| compound | symmetry | case | theory | remark | result |
|---|---|---|---|---|---|
| Sr$_2$CaInO | P4/mmm, #123 | - | DFT (PBEsol) | - | lowest optical phonon at the zone centre (negative if imaginary) 76.38 cm⁻¹; resistivity from phonons at 300 K (in the basal plane) 54.67 μΩ cm; resistivity from phonons at 300 K (along c) 36.77 μΩ cm; electron-phonon coupling constant λ 0.278; electrons' mean free path at 300 K 7.262 nm |
| WTi3Si3Ge | Pm | - | hybrid DFT (HSE06) | doubtful: it includes the strain energy of another functional's geometry | formation energy -0.36 eV per atom |
| MnP-type WP | Pnma | +3% biaxial strain in the (001) plane | hybrid DFT (HSE06) | - | density of states within about 0.2 eV of the Fermi level 0.286 states/eV per atom; energy relative to the unstrained cell 26.52 meV/atom; mean in-plane stress, positive in tension 9.468 GPa |
| Sr$_5$MgS$_6$ | C2/m, #12 | uniaxial strain ∥ [010]: +2.4% | hybrid DFT (HSE06) | - | lattice constant a 7.206 Å; lattice constant b 12.86 Å; lattice constant c 7.195 Å; density 3.466 g/cm³; mean distance to the nearest neighbour 2.868 Å; shortest distance from Mg to its first shell of neighbours 2.755 Å |